{"compound": "Y4BiAs2Se", "space_group": "P2/m", "method": "r2SCAN+rVV10", "E_form [eV per atom]": -1.73}
{"compound": "orthorhombic FrGdHgSe₃", "space_group": "Cmcm, #63", "method": "r2SCAN+rVV10", "E_form [eV per atom]": -1.43}
{"compound": "tetragonal CaPt₂GeSi", "space_group": "P4/nmm, #129", "method": "DFT-r2SCAN", "E_form [eV per atom]": -0.93}
{"compound": "monoclinic CaPdAl₁₁", "space_group": "C2/m, #12", "method": "DFT-r2SCAN", "E_form [eV per atom]": -0.20}
{"compound": "monoclinic Ta₆Nb₃Zn", "space_group": "P2₁/m, #11", "method": "DFT-r2SCAN", "E_form [eV per atom]": 0.01}
{"compound": "triclinic C₈H₁₂O₄", "space_group": "P-1, #2", "method": "r2SCAN+rVV10", "E_form [eV per atom]": -0.41}
{"compound": "monoclinic La₅Sn₄", "space_group": "C2/m, #12", "method": "DFT-r2SCAN", "E_form [eV per atom]": -0.86}
{"compound": "orthorhombic La₄AuN₂", "space_group": "Cmcm, #63", "method": "DFT-r2SCAN", "E_form [eV per atom]": -1.08}
{"compound": "Sr3Pd3Ga2", "space_group": "Pnma", "method": "DFT-r2SCAN", "E_form [eV per atom]": -0.72}
{"compound": "triclinic C₁₀H₆F₃LiN₆", "space_group": "P-1, #2", "method": "r2SCAN+rVV10", "E_form [eV per atom]": -0.27}
{"compound": "orthorhombic NiSnGe", "space_group": "Pnma, #62", "method": "DFT-r2SCAN", "E_form [eV per atom]": -0.09}
{"compound": "monoclinic Rb₂Li₂CeSe₄", "space_group": "C2/m, #12", "method": "r2SCAN+rVV10", "E_form [eV per atom]": -1.64}
{"compound": "tetragonal FrNa₂AsS₄", "space_group": "I-42m, #121", "method": "r2SCAN+rVV10", "E_form [eV per atom]": -0.94}
{"compound": "triclinic C₅H₇N₃O₂", "space_group": "P-1, #2", "method": "r2SCAN+rVV10", "E_form [eV per atom]": -0.23}
{"compound": "monoclinic Sr₃Ir₂Ge₄", "space_group": "C2/m, #12", "method": "DFT-r2SCAN", "E_form [eV per atom]": -0.65}
{"compound": "tetragonal VFe₄Pd₅", "space_group": "P4/mmm, #123", "method": "DFT-r2SCAN", "E_form [eV per atom]": -0.13}
{"compound": "rhombohedral CaYMg₁₇", "space_group": "R3m, #160", "method": "DFT-r2SCAN", "E_form [eV per atom]": -0.03}
{"compound": "Cs2TeO3", "space_group": "P321", "method": "r2SCAN+rVV10", "E_form [eV per atom]": -1.67}
{"compound": "orthorhombic V₂MnSi", "space_group": "Ama2, #40", "method": "DFT-r2SCAN", "E_form [eV per atom]": -0.47}
{"compound": "orthorhombic Mg₈Pt₂Ge", "space_group": "Immm, #71", "method": "DFT-r2SCAN", "E_form [eV per atom]": -0.48}
{"compound": "monoclinic RbCuMgCl₆", "space_group": "C2, #5", "method": "r2SCAN+rVV10", "E_form [eV per atom]": -1.49}
{"compound": "orthorhombic Zr₄Ga₃Ge", "space_group": "Pmm2, #25", "method": "DFT-r2SCAN", "E_form [eV per atom]": -0.79}
{"compound": "Ti2MnIr2CuAl2", "space_group": "P-4m2", "method": "DFT-r2SCAN", "E_form [eV per atom]": -0.76}
{"compound": "triclinic C₂₄H₂₀BrNO₃", "space_group": "P1, #1", "method": "r2SCAN+rVV10", "E_form [eV per atom]": -0.11}